DFT results

With r2SCAN, we obtain for a neutral missing Sr atom (V$_{\mathrm{Sr}}$) in SrCaPd$_4$In$_2$ in P$\bar{6}$m2 (32-atom supercell, elemental reference states) (remark: doubtful) a defect formation enthalpy ΔH$_f$ of 3.33 eV.

With HSE06, we obtain for a neutral missing As atom (V$_{\mathrm{As}}$) (next to 5 Sc and 1 Ti) in Sc$_4$TiAs$_5$ in I4/m (40-atom supercell, elemental reference states) (remark: doubtful: it includes the strain energy of another functional's geometry) a defect formation enthalpy ΔH$_f$ of 3.42 eV.

Calculations on a neutral Ga vacancy in Nb2Co2GaBi in I-42d (24-atom cell, from the pure elements) with HSE06 (remark: doubtful: it includes the strain energy of another functional's geometry) yield a defect formation enthalpy ΔH$_f$ of 5.64 eV.

Calculations on a neutral missing Mg atom (V$_{\mathrm{Mg}}$) (site 3 of 3) in Mg$_5$In$_4$Ga in P4/mmm (40-atom supercell, elemental reference states) with PET-OMat-S (machine-learned potential) (remark: doubtful: it relaxed to a cell whose proportions differ from the given one's by over 8%) yield a defect formation enthalpy ΔH$_f$ of 0.56 eV.

Calculations on a neutral Mn-on-Zn antisite in ZrMnZn4 in F-43m (24-atom cell, from the pure elements) with r2SCAN+rVV10 (remark: doubtful: it includes the strain energy of another functional's geometry) yield a defect formation enthalpy ΔH$_f$ of -0.25 eV.

With r2SCAN+SOC, we obtain for a neutral Ag-on-Hf antisite (Ag$_{\mathrm{Hf}}$) (next to 9 Ag and 1 Pd) in Hf$_2$PdAg$_3$ in P4mm (24-atom supercell, elemental reference states) a defect formation enthalpy ΔH$_f$ of 0.55 eV.

With vdW-DF, we obtain for a neutral missing O atom (V$_{\mathrm{O}}$) (site 2 of 4) in Mg$_3$Zn$_4$O$_7$ in C2 (28-atom supercell, elemental reference states) (remark: doubtful: it includes the strain energy of another functional's geometry) a defect formation enthalpy ΔH$_f$ of 4.27 eV.

With MACE-MPA-0 (machine-learned potential), we obtain for a neutral missing Fe atom (V$_{\mathrm{Fe}}$) in FeIr$_4$Al$_3$ in P4/mmm (32-atom supercell, elemental reference states) a defect formation enthalpy ΔH$_f$ of 0.69 eV.

With r2SCAN, we obtain for a neutral native Zr interstitial (Zr$_{\mathrm{i}}$) in HfZr$_3$N$_2$ in P$\bar{3}$m1 (36-atom supercell, elemental reference states) a defect formation enthalpy ΔH$_f$ of 5.95 eV.

Calculations on a neutral missing Cd atom (V$_{\mathrm{Cd}}$) (site 3 of 7) in Cd$_7$ZnS$_5$Se$_3$ in P3m1 (48-atom supercell, elemental reference states) with AM05 (remark: doubtful: it includes the strain energy of another functional's geometry) yield a defect formation enthalpy ΔH$_f$ of 3.98 eV.

With PBEsol, we obtain for a neutral Zn vacancy in Sc4Ir2PdZn in R-3m (32-atom cell, from the pure elements) a defect formation enthalpy ΔH$_f$ of 0.58 eV.

With HSE06, we obtain for a neutral Pd-on-Al antisite (Pd$_{\mathrm{Al}}$) in TiPd$_9$Al$_2$ in P4/mmm (48-atom supercell, elemental reference states) (remark: doubtful: it includes the strain energy of another functional's geometry) a defect formation enthalpy ΔH$_f$ of 2.97 eV.

Calculations on a neutral Fe-on-Co antisite in B2 CoFe in Pm-3m (32-atom cell, Fe-rich) with LAK (remark: doubtful: it includes the strain energy of another functional's geometry) yield a defect formation enthalpy ΔH$_f$ of -0.07 eV.

With SG4, we obtain for a neutral missing Pt atom (V$_{\mathrm{Pt}}$) (next to 2 Cu and 10 Pt) in Pt$_8$Cu in I4/mmm (supercell size: 27 atoms, chemical potential limit: Pt-rich) (remark: doubtful: it includes the strain energy of another functional's geometry) a defect formation enthalpy ΔH$_f$ of 1.61 eV.

With SevenNet-0 (machine-learned potential), we obtain for a neutral In-on-Fe antisite (In$_{\mathrm{Fe}}$) in NbFe$_2$In in Fm$\bar{3}$m (32-atom supercell, elemental reference states) a defect formation enthalpy ΔH$_f$ of 1.42 eV.

With PET-OMat-S (machine-learned potential), we obtain for a neutral Ir-on-Ti antisite (Ir$_{\mathrm{Ti}}$) in Ti$_2$CrIr in P4/mmm (32-atom supercell, elemental reference states) a defect formation enthalpy ΔH$_f$ of 0.93 eV.